When cubic strontium titanium oxide (Pm3̄m) is calculated with PW91 (remark: doubtful: it includes the strain energy of another functional's geometry), the structural energy difference relative to the R3m form is 0.86 meV/atom.

We ran DFT-PBEsol on 6H-carborundum (P63mc symmetry prior to optimization) and found that its structural energy difference relative to the R3m form is -0.37 meV/atom.

When CuZnO₂ (P3m1) is calculated with DFT-PBE (remark: doubtful: it includes the strain energy of another functional's geometry), the structural energy difference relative to the R3m form is 2.11 meV/atom.

We ran GFN1-xTB (tight binding) on zinc-blende SiSn and found that its structural energy difference relative to the R3m form is 92.12 meV/atom.

We ran DFT-r2SCAN on tetragonal perovskite lead titanium oxide (remark: doubtful: it includes the strain energy of another functional's geometry) and found that its structural energy difference relative to the R3m form is -4.53 meV/atom.

When γ-cuprous iodide is calculated with optB88-vdW, the structural energy difference relative to the R3m form is -1.90 meV/atom.

We ran PBE+D3(BJ) on BiSb (bismuth antimonide) (Fm3̄m) and found that its structural energy difference relative to the R3m form is 28.33 meV/atom.

When Mg₃ZnO₄ (Pm3̄m) is calculated with LAK (remark: doubtful: it includes the strain energy of another functional's geometry), the structural energy difference relative to the R3m form is -70.71 meV/atom.

When LiNbO₃ (LN) (P4mm) is calculated with TPSS (remark: doubtful: it includes the strain energy of another functional's geometry), the structural energy difference relative to the R3m form is -14.57 meV/atom.

When perovskite cadmium metastannate is calculated with MACE-MPA-0 (machine-learned potential), the structural energy difference relative to the R3m form is -205.2 meV/atom.

When zinc-blende ZnS (F4̄3m) is calculated with DFT-PBE, the structural energy difference relative to the R3m form is -1.15 meV/atom.

When BiAs (bismuth arsenide) (P6₃/mmc) is calculated with revPBE, the structural energy difference relative to the R3m form is 118.6 meV/atom.

We ran DFT-PBE on Cd₂SeTe (P4̄m2) (remark: doubtful: it includes the strain energy of another functional's geometry) and found that its structural energy difference relative to the R3m form is -3.45 meV/atom.

When CdZnS₂ (P3m1) is calculated with PET-OMat-S+D3(BJ) (machine-learned potential), the structural energy difference relative to the R3m form is 1.11 meV/atom.

When tetragonal BaTiO3 (P4mm) is calculated with PBE+U, the structural energy difference relative to the R3m form is 0.61 meV/atom.

We ran DFT (LDA) on 4Hc-tantalum(IV) selenide (P6₃mc) (remark: doubtful: it includes the strain energy of another functional's geometry) and found that its structural energy difference relative to the R3m form is 0.46 meV/atom.

When WS₂ (tungsten disulphide) (Pa3̄) is calculated with DFT-r2SCAN (remark: doubtful: it includes the strain energy of another functional's geometry), the structural energy difference relative to the R3m form is 698.5 meV/atom.

We ran MACE-MPA-0 (machine-learned potential) on BN (boron nitride) (P6̄m2) (remark: doubtful: it includes the strain energy of another functional's geometry) and found that its structural energy difference relative to the R3m form is -1.01 meV/atom.

We ran LAK on MgZnSe₂ (R3̄m) and found that its structural energy difference relative to the R3m form is 269.4 meV/atom.

When CaBi₂O₄ (Cmcm) is calculated with DFT-PBEsol (remark: doubtful: it includes the strain energy of another functional's geometry), the structural energy difference relative to the R3m form is 21.20 meV/atom.

We ran MACE-MPA-0+D3(BJ) (machine-learned potential) on MgZnO₂ (P3m1) and found that its structural energy difference relative to the R3m form is -17.18 meV/atom.

When SiGe (P6₃/mmc) is calculated with PET-OMat-S (machine-learned potential) (remark: doubtful: it relaxed to a cell whose proportions differ from the given one's by over 8%), the structural energy difference relative to the R3m form is 369.4 meV/atom.

When CuAu-ordered GaAlN₂ is calculated with MACE-MPA-0 (machine-learned potential), the structural energy difference relative to the R3m form is -0.73 meV/atom.

We ran PET-OMAD-S (machine-learned potential) on MgCdTe₂ (I4̄2d) and found that its structural energy difference relative to the R3m form is 1.28 meV/atom.

When Pb₂SSe (P4/mmm) is calculated with SCAN (remark: doubtful: it includes the strain energy of another functional's geometry), the structural energy difference relative to the R3m form is -233.5 meV/atom.